{"formula": "clean wz-ZnO(10-10) surface", "case": "C atom (bonded to 3 H and C) of intact adsorbed EtOH, θ = 0.75 nm⁻²", "xc": "r2SCAN on r2SCAN+rVV10 geometries", "Bader charge of C (ground state) [e]": -0.03, "Bader charge of C (with the core hole, counting its charge) [e]": -1.12, "adsorbate's gain of Bader electrons with the core hole (which overstates the charge transfer)": 0.13}
{"formula": "ZrSiO₄", "sg": "I4₁/amd, tetragonal", "case": "nearest-neighbor Y_Zr–Al_Si pair, charge -1, spin 1/2, about Cs symmetry, nucleus: O with 1 Si at 1.63 Å and 2 Zr at 2.13 to 2.31 Å, 2.74 Å from the atom with the most spin, mean of 2 alike", "xc": "hybrid DFT (HSE06)", "principal ¹⁷O hyperfine value (smallest in size) [MHz]": -0.43, "principal ¹⁷O hyperfine value (middle in size) [MHz]": -0.58, "principal ¹⁷O hyperfine value (largest in size) [MHz]": -18.7, "core-polarization part of the isotropic ¹⁷O hyperfine coupling [MHz]": 4.81}
{"formula": "zinc-blende GaP", "sg": "F-43m, cubic", "case": "Sn_P, spin magnetic moments of 1 and 0 μB in charge states 0 and -1, respectively", "xc": "DFT (r2SCAN)", "mass-weighted displacement ΔQ between the charge states (0/-1) [amu^½ Å]": 1.68, "largest displacement of an atom between the charge states (0/-1) [Å]": 0.09}
{"formula": "otherwise clean Ge(001)-2×1", "case": "reaction SiHCl2* → SiHCl* + Cl* (decomposition of an adsorbed fragment; the group's Cl moves to a surface Ge atom that is bonded to its site, and its Si atom bonds to a surface Ge atom that is bonded to its site) at neighbouring atoms of two dimers in one row (Ge-SiHCl2 and Ge-H), 2.56 nm² cell", "xc": "r2SCAN+rVV10", "remark": "the reference surface relaxed to a lower form", "Cl-Ge distance at the transition state (a bond that the reaction forms) [Å]": 2.37, "Si-Ge distance at the transition state (a bond that the reaction forms) [Å]": 2.58, "Si-Cl distance at the transition state (a bond that the reaction breaks) [Å]": 2.48, "lower bound on the transition state's imaginary frequency [cm-1]": 92}